Calculated properties

Ti2Ga (Immm)
functional: HSE06
near-Fermi-level density of states (DOS, window half-width ≈ 0.2 eV): 0.389 states/eV per atom
mean carrier speed at the Fermi energy: 4.011 10⁵ m/s

Au2Pd2SnSb (I4mm)
functional: SOGGA11
near-Fermi-level density of states (DOS, window half-width ≈ 0.2 eV): 0.465 states/eV per atom

trigonal Al1 La1 Si2 (P3̄m1, trigonal)
functional: MS2
near-Fermi-level density of states (DOS, window half-width ≈ 0.2 eV): 0.281 states/eV per atom

cubic Rh3 Sb1 (Pm3̄m, cubic)
functional: r²SCAN
near-Fermi-level density of states (DOS, window half-width ≈ 0.2 eV): 0.456 states/eV per atom
mean carrier speed at the Fermi energy: 3.794 10⁵ m/s
isotropically averaged Drude plasma energy: 3.576 eV
direction-averaged ρλ: 17.46 10⁻¹⁶ Ω m²

CsCl-type InLa (Pm-3m)
functional: r²SCAN
near-Fermi-level density of states (DOS, window half-width ≈ 0.2 eV): 0.468 states/eV per atom
mean carrier speed at the Fermi energy: 4.165 10⁵ m/s
isotropically averaged Drude plasma energy: 3.178 eV
direction-averaged ρλ: 32.62 10⁻¹⁶ Ω m²

Ta2CuAl (I4/mmm)
functional: MS-B86bl
near-Fermi-level density of states (DOS, window half-width ≈ 0.2 eV): 0.445 states/eV per atom
mean carrier speed at the Fermi energy: 5.427 10⁵ m/s

rock-salt NbC (Fm-3m), +0.75% uniaxial strain along [111]
functional: r²SCAN
near-Fermi-level density of states (DOS, window half-width ≈ 0.2 eV): 0.354 states/eV per atom
mean carrier speed at the Fermi energy: 8.381 10⁵ m/s
ΔE vs. the undeformed cell: 0.827 meV atom⁻¹
σ (uniaxial, tension positive): 3.328 GPa

trigonal C3 Ta5 Ti1 (P3m1, trigonal)
functional: GGA-PBEsol
near-Fermi-level density of states (DOS, window half-width ≈ 0.2 eV): 0.470 states/eV per atom

HfZrMoRh (P4mm), at 9 GPa
functional: HSE06
near-Fermi-level density of states (DOS, window half-width ≈ 0.2 eV): 0.598 states/eV per atom
mean carrier speed at the Fermi energy: 4.362 10⁵ m/s

MgYIr2Ge2 (P-3m1)
functional: HSE06
near-Fermi-level density of states (DOS, window half-width ≈ 0.2 eV): 0.332 states/eV per atom
G_VRH: 60.86 GPa
Hill Young's modulus EH: 157.3 GPa
single-crystal elastic constant C11: 256.7 GPa
single-crystal elastic constant C12: 106.3 GPa
single-crystal elastic constant C13: 66.08 GPa

tetragonal Ag1 La2 Y1 (P4mm, tetragonal), constrained to the MgLa₂Y lattice
functional: HSE06
near-Fermi-level density of states (DOS, window half-width ≈ 0.2 eV): 1.121 states/eV per atom
mean carrier speed at the Fermi energy: 3.146 10⁵ m/s

BaRuAs (P4/nmm)
functional: mBEEF
near-Fermi-level density of states (DOS, window half-width ≈ 0.2 eV): 0.585 states/eV per atom

TaFePtPd (I-4m2), +2% biaxial strain in the (001) plane
functional: HSE06
near-Fermi-level density of states (DOS, window half-width ≈ 0.2 eV): 0.418 states/eV per atom
spin polarisation near the Fermi level: -19.03 %
maximum local spin moment: 2.964 Bohr magnetons
ΔE vs. the undeformed cell: 9.996 meV atom⁻¹
half-trace of the in-plane stress tensor (compression negative): 4.979 GPa

Pd4Zn2AgSn (P4/mmm)
functional: r2SCAN+SOC
near-Fermi-level density of states (DOS, window half-width ≈ 0.2 eV): 0.388 states/eV per atom

Mo4Cr (I4/m)
functional: OFR2
near-Fermi-level density of states (DOS, window half-width ≈ 0.2 eV): 0.669 states/eV per atom

hexagonal Al3 Cu1 Y3 Zn2 (P6̄2m, hexagonal)
functional: BLYP
near-Fermi-level density of states (DOS, window half-width ≈ 0.2 eV): 0.534 states/eV per atom

cubic Al2 In6 O1 (Fm3̄m, cubic)
functional: r2SCAN+rVV10
near-Fermi-level density of states (DOS, window half-width ≈ 0.2 eV): 0.415 states/eV per atom

trigonal Se3 Te1 Zr2 (P3m1, trigonal), constrained to the Pt₂Se₃Te lattice
functional: LDA (VWN)
near-Fermi-level density of states (DOS, window half-width ≈ 0.2 eV): 0.256 states/eV per atom

tetragonal Ca1 S2 Sc1 (P4/mmm, tetragonal), constrained to the CaYS₂ lattice
functional: HSE12s
near-Fermi-level density of states (DOS, window half-width ≈ 0.2 eV): 0.349 states/eV per atom
mean carrier speed at the Fermi energy: 6.499 10⁵ m/s

cubic Al1 Ca1 Zn1 (F4̄3m, cubic)
functional: MS1
near-Fermi-level density of states (DOS, window half-width ≈ 0.2 eV): 0.882 states/eV per atom
mean carrier speed at the Fermi energy: 3.565 10⁵ m/s

trigonal Se1 Sn1 (P3m1, trigonal)
functional: rSCAN
near-Fermi-level density of states (DOS, window half-width ≈ 0.2 eV): 0.038 states/eV per atom

cubic Nb2 Ti1 V1 (F4̄3m, cubic)
functional: HSE12s
near-Fermi-level density of states (DOS, window half-width ≈ 0.2 eV): 1.549 states/eV per atom
mean carrier speed at the Fermi energy: 4.043 10⁵ m/s

LaPd3Si (P4mm)
functional: HSE06
near-Fermi-level density of states (DOS, window half-width ≈ 0.2 eV): 0.405 states/eV per atom

tetragonal Ga1 Hf4 P1 (I422, tetragonal)
functional: r2SCAN+D3(BJ)
near-Fermi-level density of states (DOS, window half-width ≈ 0.2 eV): 0.351 states/eV per atom

cubic Cd1 Ru2 V1 (Fm3̄m, cubic), at 10 GPa
functional: MS2
near-Fermi-level density of states (DOS, window half-width ≈ 0.2 eV): 1.038 states/eV per atom
mean carrier speed at the Fermi energy: 2.745 10⁵ m/s

HfSnS2Te2 (P3m1)
functional: HSE06
near-Fermi-level density of states (DOS, window half-width ≈ 0.2 eV): 0.133 states/eV per atom

A15 Nb₃Ir
functional: WC
near-Fermi-level density of states (DOS, window half-width ≈ 0.2 eV): 0.693 states/eV per atom

L12 TiNi₃
functional: AM05
near-Fermi-level density of states (DOS, window half-width ≈ 0.2 eV): 0.501 states/eV per atom
mean carrier speed at the Fermi energy: 1.917 10⁵ m/s
G_VRH: 106.5 GPa
Hill Young's modulus EH: 273.8 GPa
single-crystal elastic constant C11: 317.8 GPa
single-crystal elastic constant C12: 160.7 GPa

orthorhombic Ge1 S4 Sn1 (Cmmm, orthorhombic)
functional: r²SCAN
near-Fermi-level density of states (DOS, window half-width ≈ 0.2 eV): 0.104 states/eV per atom

Ag6Ga (C2/m)
functional: SG4
near-Fermi-level density of states (DOS, window half-width ≈ 0.2 eV): 0.281 states/eV per atom

trigonal Mo1 S3 Ta1 Te1 (P3m1, trigonal), +2% isotropic strain within the (0001) plane
functional: r2SCAN+rVV10
remark: doubtful: a missing or small moment may come from starting with too little spin, or none
near-Fermi-level density of states (DOS, window half-width ≈ 0.2 eV): 0.555 states/eV per atom
maximum local spin moment: 0.000 Bohr magnetons

tetragonal Hf3 Sn2 Zr1 (P4̄m2, tetragonal), -1.5% isotropic strain within the (001) plane
functional: r2SCAN+SOC
near-Fermi-level density of states (DOS, window half-width ≈ 0.2 eV): 0.633 states/eV per atom
ΔE vs. the undeformed cell: 5.186 meV atom⁻¹
half-trace of the in-plane stress tensor (compression negative): -2.479 GPa